Calculated properties

DD-PBE0 on HSE06 geometries gives the Fe–Be complex (FeGa–BeGa) in wurtzite GaN (charge 0, spin 3, about C1 symmetry, nucleus: Fe with 4 N at 1.96 to 1.98 Å, part of the defect and with the most spin) (remark: a state with opposed spins is lower; not HSE06's ground state) a N↑ − N↓ in the atom's Voronoi cell of 4.078 electrons.
DD-PBE0 on HSE06 geometries predicts that substitutional Tc on the Sn site (TcSn) in rutile SnO2 (P4_2/mnm, no. 136) (charge +1, spin 1, about C2h symmetry, nucleus: Sn with 6 O at 2.06 to 2.10 Å, 3.73 Å from the atom with the most spin, mean of 2 alike) has a N↑ − N↓ in the atom's Voronoi cell of 0.002 electrons.
HSE gives the O–Te complex (O_i–Te_Si) in c-Si (charge +1, spin 1/2, about Cs symmetry, nucleus: Si with 4 Si at 2.35 to 2.36 Å, 5.75 Å from the atom with the most spin, mean of 2 alike, the higher in isotropic coupling's size of 2 such) (remark: probably depends on the cell's size) a N↑ − N↓ in the atom's Voronoi cell of 0.006 electrons, a s-projected spin magnetization within the atom's PAW sphere of 0.002 electrons and a p-orbital spin population in the atom's PAW sphere of 0.001 electrons.
HSE gives substitutional Re on the Si site (ReSi) in 4H-SiC (4H polytype, charge 0, spin 1/2, on the hexagonal site of Si, about Cs symmetry, nucleus: Si with 4 C at 1.88 to 1.90 Å, 3.1 Å from the atom with the most spin, mean of 2 alike) (remark: a mean over unlike nuclei or directions) a N↑ − N↓ in the atom's Voronoi cell of 0.019 electrons, a s-projected spin magnetization within the atom's PAW sphere of 0.005 electrons, a p-orbital spin population in the atom's PAW sphere of 0.011 electrons and a d contribution to the site's PAW-sphere spin magnetisation of 0.001 electrons.
HSE predicts that the vacancy–Ga complex (VO–GaZr) in monoclinic ZrO2 (charge 0, spin 1/2, on the O site with 3 Zr at a mean 2.09 Å, about C1 symmetry, nucleus: Zr with 6 O at 2.04 to 2.28 Å, 3.48 Å from the atom with the most spin) (remark: this charge is never the stable one) has a N↑ − N↓ in the atom's Voronoi cell of 0.226 electrons, a s-projected spin magnetization within the atom's PAW sphere of 0.020 electrons, a p-orbital spin population in the atom's PAW sphere of 0.005 electrons, a d contribution to the site's PAW-sphere spin magnetisation of 0.091 electrons and a f-orbital spin population in the atom's PAW sphere of 0.001 electrons.
HSE predicts that a Sb-vacancy complex (VGe–SbGe) in alpha-Ge (at the measured lattice, charge -2, spin 1/2, about Cs symmetry, nucleus: Ge with 4 Ge at 2.45 to 2.49 Å, 4.3 Å from the atom with the most spin, mean of 2 alike) (remark: probably depends on the cell's size) has a N↑ − N↓ in the atom's Voronoi cell of 0.035 electrons, a s-projected spin magnetization within the atom's PAW sphere of 0.003 electrons, a p-orbital spin population in the atom's PAW sphere of 0.019 electrons and a d contribution to the site's PAW-sphere spin magnetisation of 0.001 electrons.
PBEsol on HSE06 geometries predicts that the Ta–Sc complex (TaHf–ScHf) in polar orthorhombic HfO2 (Pca2_1, no. 29) (charge +1, spin 1/2, about C1 symmetry, nucleus: Hf with 7 O at 2.01 to 2.24 Å, 2.24 Å from the atom with the most spin) (remark: the electron may be partly the host's own) has a N↑ − N↓ in the atom's Voronoi cell of -0.009 electrons.
HSE gives W on Hf's site next to Y on Zr's site in HfZrO4 (Pc) (polar orthorhombic phase, Hf and Zr in alternate (001) planes, charge -1, spin 1, about C1 symmetry, nucleus: Hf with 7 O at 2.03 to 2.26 Å, 3.48 Å from the atom with the most spin) a N↑ − N↓ in the atom's Voronoi cell of 0.003 electrons and a d contribution to the site's PAW-sphere spin magnetisation of 0.002 electrons.
HSE predicts that substitutional Zr on the Al site (ZrAl) in wurtzite AlN (charge 0, spin 1/2, about Cs symmetry, nucleus: Zr with 5 N at 2.06 to 2.74 Å, part of the defect and with the most spin) has a N↑ − N↓ in the atom's Voronoi cell of 0.609 electrons, a s-projected spin magnetization within the atom's PAW sphere of 0.043 electrons, a p-orbital spin population in the atom's PAW sphere of -0.002 electrons, a d contribution to the site's PAW-sphere spin magnetisation of 0.423 electrons and a f-orbital spin population in the atom's PAW sphere of 0.001 electrons.
PBEsol on HSE06 geometries predicts that substitutional Tc on the Si site (TcSi) in β-Si3N4 (P6_3/m, no. 176) (charge +2, spin 1/2, about Cs symmetry, nucleus: Tc with 4 N at 1.82 to 1.85 Å, part of the defect and with the most spin) has a N↑ − N↓ in the atom's Voronoi cell of 0.598 electrons.
DD-PBE0 on HSE06 geometries predicts that Pt in an interstitial position (Pt_i) in zinc-blende GaAs (charge +1, spin 1/2, about C1 symmetry, nucleus: Ga with 4 As at 2.41 to 2.75 Å and 1 Pt at 2.49 Å, 2.75 Å from the atom with the most spin) has a N↑ − N↓ in the atom's Voronoi cell of 0.008 electrons.
PBEsol on HSE06 geometries predicts that the Ge–Ca complex (GeY–CaY) in bixbyite Y2O3 (charge +2, spin 1, on the Y site with 6 O at a mean 2.28 Å and the Y site with 6 O at a mean 2.28 Å, about C1 symmetry, nucleus: Y with 6 O at 2.20 to 2.46 Å, 4.7 Å from the atom with the most spin) has a N↑ − N↓ in the atom's Voronoi cell of -0.011 electrons.
DD-PBE0 on HSE06 geometries gives Cr on Si's site in Si2N2O (Cmc21) (charge -1, spin 3/2, about C1 symmetry, nucleus: Si with 1 O at 1.63 Å and 3 N at 1.68 to 1.73 Å, 3.08 Å from the atom with the most spin) a N↑ − N↓ in the atom's Voronoi cell of 0.006 electrons.
HSE gives S on O's site next to a vacancy of Zn in wurtzite ZnO (P63mc) (charge +1, spin 1/2, about C1 symmetry, nucleus: Zn with 4 O at 1.94 to 1.98 Å, 3.57 Å from the atom with the most spin) a N↑ − N↓ in the atom's Voronoi cell of 0.005 electrons, a s-projected spin magnetization within the atom's PAW sphere of -0.002 electrons and a d contribution to the site's PAW-sphere spin magnetisation of 0.006 electrons.
PBEsol on HSE06 geometries predicts that substitutional Pd (PdC) in diamond (C) (charge 0, spin 1, about C3v symmetry, nucleus: Pd with 7 C at 1.85 to 2.50 Å, part of the defect and with the most spin) has a N↑ − N↓ in the atom's Voronoi cell of 0.487 electrons.
r2SCAN on HSE06 geometries gives substitutional Sc on the La site (ScLa) in hexagonal La2O3 (charge -1, spin 1/2, about Cs symmetry, nucleus: La with 7 O at 2.36 to 2.84 Å, 5.34 Å from the atom with the most spin) (remark: the cell is far too small for this state) a N↑ − N↓ in the atom's Voronoi cell of 0.062 electrons.
r2SCAN on HSE06 geometries predicts that Ir in an interstitial position (Ir_i) in α-quartz SiO2 (charge 0, spin 1/2, about C1 symmetry, nucleus: O with 2 Si at 1.63 to 2.03 Å and 1 Ir at 1.97 Å, 1.97 Å from the atom with the most spin) has a N↑ − N↓ in the atom's Voronoi cell of 0.043 electrons.
r2SCAN on HSE06 geometries gives the Mg–Cl complex (MgGa–ClO) in monoclinic Ga2O3 (charge +1, spin 1/2, on the O site with 3 Ga at a mean 1.91 Å and the Ga site with 6 O at a mean 2.00 Å, about C1 symmetry, nucleus: Mg with 5 O at 1.95 to 2.17 Å and 1 Cl at 2.40 Å, part of the defect, 2.17 Å from the atom with the most spin) a N↑ − N↓ in the atom's Voronoi cell of -0.004 electrons.
r2SCAN on HSE06 geometries predicts that the Zn–Sn complex (ZnIn–SnIn) in cubic In2O3 (charge +1, spin 1/2, on the In site with 6 O at a mean 2.19 Å and the In site with 6 O at a mean 2.19 Å, about C1 symmetry, nucleus: Zn with 4 O at 2.01 to 2.15 Å, part of the defect, 2.63 Å from the atom with the most spin) (remark: a lower, rearranged state exists) has a N↑ − N↓ in the atom's Voronoi cell of 0.010 electrons.
DD-PBE0 on HSE06 geometries gives P on Ge's site next to P on Si's site in zinc-blende SiGe (F-43m) (an ordered alloy, charge +1, spin 1/2, about C3v symmetry, nucleus: Si with 4 Ge at 2.39 to 2.40 Å, 3.87 Å from the atom with the most spin, mean of 3 alike) a N↑ − N↓ in the atom's Voronoi cell of 0.021 electrons.